Formula; Space group; System; Method; Remark; Result
ordered Sb₂Se₀.₇₅S₂.₂₅; P1̄; -; the study of doping limits (r2SCAN+rVV10, against HSE06's band edges); -; "n-type doping limit below the conduction-band bottom 0.40 eV; p-type doping limit above the valence-band top 0.26 eV"
In₁₅IrSi₈O₄₀; P2; -; an optimally tuned hybrid (PBE-based); -; "tuned share of exact exchange at short range 25.0 %; spread of the Wannier function that it's tuned on 2.77 Å²"
CaPd₆Ag; P4/mmm; -; r²SCAN; -; formation energy -0.3 eV per atom
Mg₁₃Cu₁₅Be₅; P3m1; (0001) facet; r²SCAN; -; surface energy 0.9 J/m²
Mg₃Pt₇Au₄; Cmmm; (010) facet; r²SCAN; -; work function 4.7 eV
BeGa₂₃Nb₅PO₄₈; Cm; -; HSE06; -; calculated band gap 1.2 eV
Fe7Rh2Al; P4/mmm; -; r²SCAN; -; volume 12 Å³ per atom
Li3LuN2; Ia-3; -; HSE06; -; calculated band gap 3.1 eV
Hf₃Ni₂Si; Cmcm; -; r²SCAN; -; volume 17 Å³ per atom
Y₂MgPtW₂O₁₂; P2₁; -; HSE06; -; calculated band gap 2.8 eV
Sc2WO6; C2/c; -; r²SCAN; -; formation energy -3.1 eV per atom
La4Ti26N39; C2/m; (001) surface; r²SCAN; -; work function 2.9 eV
ScCu₃As₂; P3̄m1; -; r²SCAN; -; volume 15 Å³ per atom
CeOs₂; Fd3̄m; (331) facet; r²SCAN; -; surface energy 2.1 J/m²
Na₂HgCd₂Te₄; C2/c; (010) facet; r²SCAN; -; surface energy 0.2 J/m²
Rb2ZrTe3O12; R-3m; -; r²SCAN; -; bulk modulus 117 GPa
PtIn; P213; (210) surface; r²SCAN; -; work function 4.5 eV
Sr₅Bi₃O; I4/mcm; -; HSE06; -; calculated band gap 0.1 eV
Sc₂Zr₅GeS₁₄; P1̄; -; r²SCAN; -; formation energy -1.7 eV per atom
LaThB₄C₂; Pbam; -; r²SCAN; -; bulk modulus 173 GPa
KTe₂; I4/mcm; -; r²SCAN; -; formation energy -0.6 eV per atom
HfTa₇V₇WO₄₀; Cm; -; r2SCANh; -; net magnetic moment 0.0 μB per atom
La₁₂W₄O₂₅Cl₁₀; P1; -; r2SCAN+rVV10; -; "density 6.38 g/cm³; energy above competing phases 40 meV/atom; cohesive energy 6.58 eV/atom"
NiGaAl; F4̄3m; (110) facet, no spin; r²SCAN; -; surface energy 1.5 J/m²
Co₄Ni₁₅Zn; P4/mmm; -; r²SCAN; -; "largest atomic moment 2.08 μB; magnetisation 0.98 T; size of the spin polarisation at Fermi level 67 %; lead of parallel spins over the best other order 9 meV per magnetic atom"
ScFeCo; Imma; (031) facet; r²SCAN; -; surface energy 2.2 J/m²
Ba₇GdAlZrTi₆O₂₄; R3m; -; r²SCAN; -; "density 6.13 g/cm³; energy above competing phases 37 meV/atom; cohesive energy 6.51 eV/atom"
Sr₂MgRuSi₂; P4/nmm; -; r²SCAN; -; bulk modulus 52 GPa
Co₇NiSi₁₆; Fm3̄m; (111) facet; the study of adsorption in HSE06+D4 (starting from r2SCAN's structures); on one of two sides that nearly tie; "adsorption energy of H by HSE06+D4 -0.69 eV; adsorption energy of S by HSE06+D4 -1.37 eV; adsorption energy of H less that of S by HSE06+D4 0.68 eV"
ZnAlSbSe; R3m; (011̄8) facet; r2SCAN+rVV10; -; surface energy 0.6 J/m²
GaHfSe₃; C2/m; -; r2SCAN+rVV10; -; formation energy -1.2 eV per atom
Ba₆RuO₈; I4/mmm; -; r²SCAN; -; "shear modulus 46 GPa; Young's modulus 119 GPa"